Calculated properties

r2SCAN+U predicts that Sr₆MnInB₆O₁₈ (P1̄, triclinic) has a me* (DOS) of 9.2 m_e, a Nc at 300 K of 6.9e+20 cm⁻³, a splitting between the lowest CB and the next like-spin CB of 2.47 eV, an absolute energy difference between the majority- and minority-spin conduction band edges of 1.99 eV, a hole effective mass of 16 m_e and a DOS effective mass m*_DOS (holes) of 6.6 m_e.
r2SCAN shifted to the HSE06 gap + spin-orbit coupling predicts that K₂AtBr₅ (P1̄, triclinic) has a RI (long-wavelength limit) of 2.17, an electronic dielectric constant of 4.69, an optical birefringence (λ → ∞) of 1.047, an optical anisotropy Δn (589 nm) of 3.330, a direct absorption edge (α = 1 μm⁻¹) of 2.01 eV and a calculated offset of the absorption onset above the band gap of 0.03 eV.